DFT results

- nickel cobalt sulfide (Fd$\bar{3}$m, cubic): r2SCAN meta-GGA plasma energy 2.7 eV, root mean square Fermi speed 0.30 ×10⁶ m/s, states of both spins at Fermi level 0.47 per eV per atom, electron phonon coupling lambda 0.34, transport electron phonon coupling 0.34, phonon energy below which half of the transport coupling lies 29 meV
- Li4NbO4 (I4/m): r2SCAN meta-GGA energy of formation -2.31 eV per atom
- olivine-type Mn$_2$SiS$_4$, at 300 K: r2SCAN meta-GGA median free path (heat carriers) 35 nm, median speed (heat carriers) 2.9 km/s, median lifetime (heat carriers) 10 ps
- β-sodium borohydride (P4$_2$/nmc, tetragonal), hole-type charge carriers: HSE06 with spin–orbit coupling Seebeck coefficient at 900 K (doping 1e+18 per cm³) 839 μV/K, Seebeck coefficient at 900 K (doping 1e+19 per cm³) 640 μV/K, Seebeck coefficient at 900 K (doping 1e+20 per cm³) 443 μV/K, Seebeck coefficient at 900 K (doping 1e+21 per cm³) 251 μV/K